Simulation summary

With PBE0-D3(BJ)//ωB97X-D3(BJ), we obtain for an intermediate of the gas-phase abstraction Ta(CH3)3Cl2 + SiCl3 → Ta(CH3)3Cl + SiCl4 (doublet, with both the old and the new bonds, off the path) (remark: not checked against measurements; strong spin-orbit coupling is left out) an enthalpy relative to the separated reactants at 298 K of -20.7 kJ/mol.
Calculations on the reactant complex of the gas-phase ligand exchange TaH3Cp2 + Zn(C2H5)2 → TaH2(C2H5)Cp2 + ZnH(C2H5) (calculated as a singlet) with ωB97M-V//ωB97X-D3(BJ) (remark: not checked against measurements) yield an enthalpy relative to the separated reactants at 298 K of -49.3 kJ/mol.
With PW6B95-D3(BJ)//ωB97X-D3(BJ), we obtain for the product complex of the gas-phase protolysis RhCp(CO)2 + CH3SH → Rh(CH3S)(CO)2 + CpH (calculated as a singlet) (remark: not checked against measurements) an enthalpy relative to the separated reactants at 298 K of 21.7 kJ/mol.
With PW6B95-D3(BJ)//ωB97X-D3(BJ), we obtain for the reactant complex of the gas-phase oxidative addition Cu(acac) + CH3CH2I → Cu(C2H5)(acac)I (singlet; acac: acetylacetonate) (remark: not checked against measurements) an enthalpy relative to the separated reactants at 298 K of -91.0 kJ/mol.
With PW6B95-D3(BJ)//ωB97X-D3(BJ), we obtain for the reactant complex of the gas-phase addition MoO2Br2 + SiH3N(CH3)2 → MoO(N(CH3)2)(SiH3O)Br2 (calculated as a singlet) (remark: not checked against measurements) an enthalpy relative to the separated reactants at 298 K of -54.8 kJ/mol.
With ωB97M-V//ωB97X-D3(BJ), we obtain for the product complex of the gas-phase abstraction MoO2(acac)2 + OH → MoO2(CH3C(O)CHC(CH2)O)(acac) + H2O (doublet; acac: acetylacetonate) (remark: not checked against measurements) an enthalpy relative to the separated reactants at 298 K of -132.8 kJ/mol.
With PBE0-D3(BJ)//ωB97X-D3(BJ), we obtain for the reactant complex of the gas-phase reaction MoO2(acac)2 + SiH(NH2)3 → MoH(O)2(acac) + Si(NH2)3(OC(CH3)(CHC(O)(CH3))) (singlet; second reactant: a molecular model of a hydride on nitride; surface modeled: silicon nitride; acac: acetylacetonate) (remark: not checked against measurements) an enthalpy relative to the separated reactants at 298 K of -32.5 kJ/mol.
Calculations on the pre-reactive complex for the oxidative addition reaction PtCl2(CO) + H2S → PtH(SH)Cl2(CO) in the gas phase (calculated as a singlet) with PW6B95-D3(BJ)//ωB97X-D3(BJ) (remark: not checked against measurements) yield an enthalpy relative to the separated reactants at 298 K of -138.5 kJ/mol.
With ωB97M-V//ωB97X-D3(BJ), we obtain for the reactant complex of the gas-phase protolysis Pt(CH3)2Cp(OH) + H2O → Pt(CH3)Cp(OH)2 + CH4 (calculated as a singlet) (remark: not checked against measurements) an enthalpy relative to the separated reactants at 298 K of -45.6 kJ/mol.
Calculations on an intermediate in the gas-phase protonolysis reaction SiCl(CH3)3 + PH3 → CH3Si(CH3)2PH2 + HCl (singlet electronic state, H still bonded to P and Si newly bonded to P, no other reacting bonds present) with ωB97M-V//ωB97X-D3(BJ) (remark: not checked against measurements) yield an enthalpy relative to the separated reactants at 298 K of 128.5 kJ/mol.
Calculations on the product complex (PC) for PtF6 + CH3CH2OH → Pt(CH3CH2O)F5 + HF (protolysis, gas phase) (triplet multiplicity) with r2SCAN-D4//ωB97X-D3(BJ) (remark: not checked against measurements; strong spin-orbit coupling is left out) yield an enthalpy relative to the separated reactants at 298 K of -159.0 kJ/mol.
Calculations on the W(CH3)6···CH3 pre-reaction complex for gas-phase abstraction leading to W(CH2)(CH3)5 + CH4 (doublet state) with ωB97M-V//ωB97X-D3(BJ) (remark: not checked against measurements) yield an enthalpy relative to the separated reactants at 298 K of -0.4 kJ/mol.